Q: What does PBEsol on HSE06 geometries give for Li at the Zn position complexed with Ag at the Zn position in wurtzite ZnO (charge 0, spin 1, about Cs symmetry, nucleus: Zn with 4 O at 1.92 to 2.01 Å, 3.34 Å from the atom with the most spin, mean of 2 alike) (remark: the sign means little, as η is near 1)?
A: The quadrupole coupling eQVzz/h of ⁶⁷Zn is -11.3 MHz.

Task: estimate the rev-vdW-DF2 result for an ordered monolayer of the thiol C12H26S (R-SH → RS* + ½ H2, R = dodecyl) on adsorbate-free Cu(110) surface (3.72 molecules/nm², 1 per cell) (remark: without the metal adatoms that real thiolates bind).
Answer: number of gauche bonds in the tails 0 per cell, mean number of bonds to the surface 2 per molecule and mean bond length from the molecule's S to the surface's Cu 2.29 Å

Task: estimate the HSE06 (partly with r2SCAN force constants) + T-matrix and Boltzmann transport result for Nb at the Si position in 4H-SiC (4H polytype, quasi-cubic Si site, q = -1, spin moment 2 μB, defect density 1e20 cm⁻³, without phonon-carrier scattering) (remark: the same calculation in r2SCAN missed its lab check on dopants that give free carriers; leaves out scattering by the defect's spin or reorientation; rough, as its electronic state depends on the k-points).
Answer: mean phonon-defect scattering rate from the mass change alone (2 THz) 0.46 ns⁻¹, mean phonon-defect scattering rate from the mass change alone (3 THz) 3.1 ns⁻¹, mean phonon-defect scattering rate from the mass change alone (4 THz) 16 ns⁻¹, mean phonon-defect scattering rate from the mass change alone (6 THz) 300 ns⁻¹, mean phonon-defect scattering rate from the mass change alone (8 THz) 94 ns⁻¹ and mean phonon-defect scattering rate from the mass change alone (12 THz) 60 ns⁻¹

Q: What does HSE06 ΔSCF on r2SCAN+rVV10 geometries give for a C atom (in C8H18N2Ni; bonded to 3 H and C; C-C 1.52 Å; one of 4 alike) of the adsorbed product of the step Si-H* + Ni(iPr-amd)2 → Si-Ni(iPr-amd)* + HiPr-amd (iPr-amd = N,N'-diisopropylacetamidinato) on Si(100)-(2×1):H with H–Si–Si–H dimers (surface concentration Γ = 0.85 nm⁻²) (remark: not checked against measurements; the product may have lower forms)?
A: The core-level C 1s binding-energy shift (relative to C bonded to 4 H in gaseous CH4) is -1.29 eV.

Task: estimate the rev-vdW-DF2//r2SCAN+rVV10 result for the reaction O-H* + O-SiH3* → (O)2SiH2* + H2 (later ligand exchange; following O-H* + SiH3(NiPr2) → O-SiH3* + HNiPr2; the grafted Si is bonded to one O of the surface) on hydroxylated m-HfO2(001) (7.6 bridging OH nm⁻²) (A_cell = 1.06 nm²) (remark: not checked against measurements).
Answer: reaction energy (to the separated products, at the best site found) -0.63 eV

Task: estimate the rev-vdW-DF2 result for the band of the torsion of OH bonded to Si (mixed with the motion of the slab's own bonds; skeletal bend at Si bonded to four O; one mode per cell) at the reacting site before the step O-H* + (O)2Hf(NEtMe)2* → (O)3Hf(NEtMe)* + HNEtMe (earlier: Hf(NEtMe)4 binds at O-H and loses NEtMe as HNEtMe, then the grafted group loses NEtMe as HNEtMe to another O-H) on amorphous SiO2 with 4.1 OH per nm² (1.5 nm² cell) (remark: such values missed their lab check in r2SCAN+rVV10; one small patch, and a learned potential made the glass; less sure, as it couples to atoms that were held).
Answer: harmonic wavenumber 760 cm-1

Task: estimate the PBEsol on rescaled r2SCAN geometries result for N bound to the C vacancy in Ta2AlC [P63/mmc, No. 194] (N coordinated by 6 Ta, vacancy formation energy included, N from NH3 releasing H2, removed C referenced to elemental C) (remark: not checked against measurements).
Answer: solution energy (without zero-point energy) 0.59 eV and solution energy (with zero-point energy from r2SCAN) 0.18 eV

Q: What does r²SCAN give for an O atom (bonded to 1 In and 2 Ga; 3.99 Å from the defect) at interstitial H (charge +1; as a hydroxyl; nearest metals Ga at 2.3 Å, Zn at 2.4 Å, Zn at 2.4 Å, Ga at 2.7 Å and Ga at 3.0 Å) in amorphous 1:4:1 indium-gallium-zinc oxide (remark: not checked against measurements; a learned potential made the glass; without the cell's charged background, about 0.2 eV higher per unit of positive charge; with the core hole its sign may differ)?
A: The initial-state O 1s binding-energy shift (relative to its element's mean in the defect-free film) is -0.23 eV and the initial-state O 1s binding-energy shift (relative to the same atom without the defect) is 0.13 eV.

Task: estimate the r²SCAN result for S at the O position in corundum (Al2O3) (q = 0, point group C2).
Answer: mean distance from S to 2 Al neighbours (for the defect's S) 2.090 Å and net spin moment 0 μB

Task: estimate the DD-RSH-CAM result for Fe at the Mg position in Mg3CdTe4 [P-43m, No. 215] (atomically ordered alloy) (remark: spin-orbit coupling matters here, and is left out; less sure for a partly filled d or f shell; this method missed its lab check).
Answer: transition level above valence band (+1/0) 0.29 eV and transition level below conduction band (+1/0) 3.07 eV

Q: What does rev-vdW-DF2 give for SiHCl3* → SiCl3* + H* on Si-terminated TaSi2(10-12) with 11.8 Si/nm² preadsorbed (slab cell with a surface area of 1.53 nm²) (remark: this method missed its lab check on clean surfaces' barriers)?
A: The activation barrier from the adsorbed reactant is 0.70 eV and the energy of the transition state relative to the gas-phase reactant is 0.21 eV.

In experiments on Co (phase not stated), the work function is 5 eV (clean surface in vacuum).
Q: What does RPBE on rescaled PBEsol geometries give for a (20-21)-oriented surface of Co [P63/mmc, No. 194] (non-reconstructed, misoriented from (10-10), terraces capped by a narrowly spaced plane pair, energetically preferred edge termination at the PBEsol level, its lowest-coordination site being Co with 8 nearest neighbors) (remark: not checked against measurements)?
A: The work function is 4.5 eV.

Q: What does r2SCAN+rVV10 with PBEsol's Born charges and ε∞ give for anatase TiO2:Y,Mo (2 Y and 1 Mo at Ti sites, 16-formula-unit cell) (most stable of the configurations tested, unstressed P1 structure, axes as in ideal anatase with a ≤ b, single-domain constant-strain values at 0 K) (remark: this method missed its lab check; the cell is polar, so this may be a frozen ferroelectric's response)?
A: The mean static permittivity is 37.5, the static permittivity along a is 42.9, the static permittivity along b is 46.7 and the static permittivity along c is 22.9.

Q: What does r2SCAN+rVV10 give for the band of the bend of NH bonded to two Si (the higher in wavenumber of 2 such; 3 modes per cell) at the reacting site before the step N-H* + HfI4 → N-HfI3* + HI on β-Si3N4(0001) with 6.0 NH2 and 6.0 NH per nm² (1.5 nm² cell) (remark: such values missed their lab check in r2SCAN+rVV10)?
A: The harmonic wavenumber (intensity-weighted mean) is 1219 cm-1 and the harmonic wavenumber with D in place of H is 1050 cm-1.

Q: What does optB88-vdW//rev-vdW-DF2 give for CH3CH(CH3)OH adsorbed on Mo(110) precovered with 3.6 PF3 per nm² (1.12 nm² cell) (remark: the same calculation in rev-vdW-DF2 missed its lab check on clean surfaces)?
A: The adsorption energy (negative if bound) is -1.54 eV and the change in adsorption energy from the clean surface (positive if weaker) is -0.46 eV.

Task: estimate the r²SCAN result for polar o-Hf0.5Zr0.5O2 co-doped on the cation sublattice with Sr (6.25%) and W (6.25%) (mechanically free, single SQS configuration Hf14Zr14Sr2W2O64, uniform polarization flip, spacer layers turn polar and polar layers turn into spacers) (remark: the same calculation in r2SCAN+rVV10 missed its lab check; real films switch at far lower fields).
Answer: intrinsic coercive field from the path's steepest slope (forward) 5.0 MV/cm and intrinsic coercive field from the path's steepest slope (backward) 8.3 MV/cm

Task: estimate the HSE06-D3(BJ)//r2SCAN+rVV10 result for the etch reaction ScF3(s) + 2 CF3COOH(g) → ScF(CF3COO)2(g) + 2 HF(g) of bulk solid phase of ScF3 [Pm-3m] (remark: only r2SCAN+rVV10 has a lab check's verdict).
Answer: overall reaction energy per atom removed 3.24 eV

Task: estimate the r²SCAN result for an O atom (bonded to 1 In, 1 Ga and 2 Zn; 3.17 Å from the defect) at an O vacancy holding one H (charge +1; as H on metal; the missing O was bonded to 1 In and 2 Ga; nearest metals Ga at 1.7 Å, Ga at 2.2 Å, In at 2.3 Å, In at 3.0 Å and Zn at 3.4 Å) in amorphous 2:1:1 indium-gallium-zinc oxide (remark: not checked against measurements; a learned potential made the glass; without the cell's charged background, about 0.2 eV higher per unit of positive charge; with the core hole its sign may differ).
Answer: initial-state O 1s binding-energy shift (relative to its element's mean in the defect-free film) 0.31 eV and initial-state O 1s binding-energy shift (relative to the same atom without the defect) 0.12 eV

Task: estimate the r²SCAN result for vacancy-mediated Os diffusion in TiN [Fm-3m, No. 225] (on the N sublattice, in a pair with one N vacancy) (remark: not checked against measurements; activation energies built on it missed their lab check).
Answer: migration barrier (in all three dimensions) 2.62 eV and top of the highest hop in which the guest moves (above the lowest guest-vacancy pair) 0.55 eV

Task: estimate the r2SCAN+rVV10//rev-vdW-DF2 result for TiF4* → TiF3* + F* on the Al-terminated Al3Ti(110) surface with 7.1 CH3/nm² preadsorbed (slab cell with a surface area of 1.4 nm²) (remark: the same calculation in rev-vdW-DF2 missed its lab check on clean surfaces' barriers; the surface itself rearranges; the layer rearranges into a lower form than its reference; an adsorbed state may be short-lived; the layer has a lower arrangement that the search missed; counts from the reactant's rearranged layer; the top may be too high, as its layer is in a higher form than the reactant's; the search may have missed a lower arrangement of the layer; the layer is metastable).
Answer: activation barrier from the adsorbed reactant 0.99 eV

Q: What does r²SCAN give for an O atom (bonded to 4 Zn; 3.00 Å from the defect) at interstitial H (charge -1; as H on metal; nearest metals Zn at 1.6 Å, Ga at 1.7 Å, Ga at 3.1 Å, Zn at 3.2 Å and Zn at 3.4 Å) in a-GaZnO (Ga:Zn = 1:5) (remark: such values missed their lab check; a learned potential made the glass; usually not the lowest form at this charge; the sign means little, as η is near 1)?
A: The quadrupole coupling C_Q of ¹⁷O is 3.31 MHz and the field-gradient asymmetry η is 0.90.

Task: estimate the HSE06-D3(BJ)//r2SCAN+rVV10 result for the etch step (*Ge)2(*SiH)Ge• + CHF3(g) → (*Ge)2(*SiH)GeF + CHF2(g) (the dangling bond taking F from CHF3) on (2×1)-reconstructed Si0.5Ge0.5(100) surface with each dimer atom terminated by one hydrogen atom (A_cell = 1.22 nm²) (remark: its k-points omit Γ, so the gap may be too wide; one random arrangement of the alloy).
Answer: lowest unoccupied level of the slab (after the step, with any gaseous product gone, relative to vacuum) -3.56 eV

Q: What does r2SCAN-D4/SMD//B3LYP-D4 give for the aqueous reaction HCl + Ga(OH)2(OGaCl2(H2O))(H2O) → GaCl3(H2O) + Ga(OH)3(H2O) (undissociated molecules at 1 mol/L in pure water, no explicit solvent) (remark: checked against only a few measurements)?
A: The Gibbs energy of reaction at 25 °C is -13.1 kJ/mol.

Q: What does HSE06 give for Mg on Al's site in Al8SbAs7 [F-43m] (an ordered alloy, on the 16e site with 3 As + 1 Sb neighbours at a mean 2.49 Å) (remark: may be too deep; not checked against measurements)?
A: The transition level above valence band (0/-1) is 0.39 eV and the transition level below conduction band (0/-1) is 1.27 eV.

Task: estimate the B2GP-PLYP-D3(BJ)//ωB97X-D3(BJ) result for gaseous Mo(CO)5 (name: pentacarbonylmolybdenum) (remark: this method's mean absolute error is over its lab check's limit).
Answer: adiabatic electron affinity 1.96 eV

Task: estimate the r2SCAN+rVV10//rev-vdW-DF2 result for cyclo[CH(SiH)CHCHCHCH] adsorbed on Si/Ti-terminated Ti5Si3(0001) (remark: the same calculation in rev-vdW-DF2 missed its lab check; run without spin, with rev-vdW-DF2's change with spin added; the program warned about an electronic state; some starts fell apart, so it may be short-lived).
Answer: formation energy (against SiH4(g), CH4(g) and H2(g)) 4.66 eV

Task: estimate the RPBE result for Ti diffusion along the [1-100] symmetric tilt boundary with a (11-24) boundary plane in hcp Ru (remark: the same calculation in r2SCAN missed its lab check).
Answer: migration barrier of the pair of substitutional Ti and a vacancy on Ru sites (along [1-100]) 2.10 eV, migration barrier of the pair of substitutional Ti and a vacancy on Ru sites (along [22-4-3]) 2.13 eV, migration barrier of the Ti interstitial or interstitialcy (along [1-100]) 1.71 eV and migration barrier of the Ti interstitial or interstitialcy (along [22-4-3]) 1.56 eV

Q: What does HSE06 give for Fe on Ga's site next to S on O's site in beta-Ga2O3 [C2/m] (charge 0, spin 5/2, on the O site with 3 Ga at a mean 1.91 Å and the Ga site with 6 O at a mean 2.00 Å, about C1 symmetry, nucleus: O with 3 Ga at 1.88 to 2.10 Å and 1 Fe at 2.10 Å, 2.1 Å from the atom with the most spin)?
A: The net p spin on the atom (in its PAW sphere) is 0.069 electrons.

Task: estimate the result of a mean-field microkinetic model on optB88-vdW//rev-vdW-DF2 (worse than guessing on published processes) for thermal ALD of Ni2Al3 on Al-terminated Ni2Al3(10-11) from Ni(Me-amd)2, then AlH3(N(CH3)3) (doses: 10 Pa for 2 s then 100 Pa for 10 s, with 5 s purges, Me-amd: N,N'-dimethylacetamidinate) (remark: this model missed its lab check; growth from the precursor alone may be false; the precursor already loosens a ligand as it lands; the model has no sink for the precursor's carbon, so any that stays limits growth; saturation is unsure, as dense layers rebuild the surface; the cycles deposit an excess of the co-reactant's metal, off the film's composition, with solid AlN favoured; the co-reactant alone keeps depositing its own metal).
Answer: net Al growth per cycle (100 °C) 2000 atoms/nm² and net Ni growth per cycle (100 °C) 2.2 atoms/nm²

Q: What does r2SCAN molecular dynamics give for one impact of a neutral 5 eV F atom on unterminated amorphous InGaZnO4 (normal impact, aimed 0.1 Å from the top In atom, perpendicular distances of the path 1.69 Å to O level with the top and 0.10 Å to In 1.2 Å below the top, slab temperature 0 K, depth zero at the host's highest atom, positive into the slab, negative above) (remark: one trajectory, not a mean; a learned potential made the glass)?
A: The distance from the projectile to its nearest atom (at 1.2 fs) is 2.99 Å, the distance from the projectile to its nearest atom (at 9.8 fs) is 2.49 Å, the distance from the projectile to its nearest atom (at 18.1 fs) is 2.05 Å, the distance from the projectile to its nearest atom (at 26.3 fs) is 1.76 Å, the distance from the projectile to its nearest atom (at 31.4 fs) is 1.55 Å and the distance from the projectile to its nearest atom (at 42.1 fs) is 2.09 Å.

Task: estimate the harmonic transition-state theory on rev-vdW-DF2 result for the reaction RhO(EtCp)* → RhO* + (EtCp)* on Rh(100) (remark: this method missed its lab check on barriers; further bonds break past the saddle).
Answer: log10 of the backward rate constant in s⁻¹ (300 °C, per site at unit coverages) 5.4

Q: What does r2SCAN+rVV10 give for charge-compensated K-doped tetragonal Hf0.5Zr0.5O2 (P42/nmc) with K on 6.25% of cation sites and vacancies on 4.69% of O sites (stress-free, Hf15Zr15K2O61 SQS supercell, one configuration) (remark: this method missed its lab check; the tetragonal cell is distorted, and is tetragonal only on average)?
A: The mean static permittivity (at fixed strain) is 30.3, the lowest principal static permittivity (at fixed strain) is 23.4, the middle principal static permittivity (at fixed strain) is 28.1 and the highest principal static permittivity (at fixed strain) is 39.5.